Simulation summary

formula, symmetry, functional, magnetization M [Bohr magnetons per atom]
BaCd₂Pb₂, No. 139, r2SCAN meta-GGA, 0.00
Bi₂O₆PbTe, No. 36, r2SCAN meta-GGA, 0.00
sodium stannite, No. 19, r2SCAN+rVV10, 0.00
dipotassium cyanamide, No. 12, r2SCAN meta-GGA, 0.00
Br₂Li₅N, No. 71, r2SCAN meta-GGA, 0.00
AsTeZr, No. 71, vdW-DF3-opt2, 0.00
BiBr₂F, No. 71, optB86b-vdW, 0.00
NiO2, Pnnm, r2SCAN meta-GGA, 0.00
magnesium metaphosphate, No. 96, r2SCAN meta-GGA, 0.00
BiBr3, R-3, HSE06+D3, 0.00
PbSeF6, R-3, r2SCAN meta-GGA, 0.00
C₂CdMgO₆, No. 2, r2SCAN meta-GGA, 0.00